## Mn3Ir2Sb3 (space group Imm2), double counting: fixed, kelvin: 600
r2SCAN+DMFT at 600 K with a fixed double counting, paramagnetic results
computed paramagnetic-phase band gap from dynamical mean-field theory: 0.0 eV
maximum persistent local moment μ_loc (one Cartesian component, paramagnetic DMFT): 3.82 μB
largest unscreened (instantaneous) local moment along one axis within DMFT: 3.93 μB

## CuTa2O6 (space group Immm), (010) surface
r2SCAN+U results
remark: may be polar
surface energy: 1.17 J/m^2

## Mn2Rh3AgIn2 (space group Pmmn)
r²SCAN results
net magnetization: 1.14 Bohr magnetons per atom

## Hf6Ge5(1 0 0) surface (space group Ibam)
the study of adsorption in HSE06 (starting from r2SCAN's structures) results
H adsorption energy (HSE06): -1.01 eV